Simulation summary

* amorphous SiO2 with 4.1 OH per nm², reaction O-H* + HfCp(NMe2)3 → O-Hf(C5H5)(NMe2)2* + HNMe2 (HfCp(NMe2)3 = (cyclopentadienyl)tris(dimethylamido)hafnium) at a full inhibitor layer of 2,2,6,6-tetramethyl-3,5-heptanedione (enol) (bound by Hthd + OH* → C11H19O2* + H2O; 1.4 per nm²), less one molecule per cell,, 1.45 nm² cell: optB88-vdW//r2SCAN+rVV10 (remark: not checked against measurements; from a constrained structure, not a true saddle; one patch of a glass that a learned potential made; the slab has a lower form) transition-state energy relative to the separated reactants -1.34 eV, shift of the transition-state energy by the inhibitor, inhibited less uninhibited surface, each at its best site 0.56 eV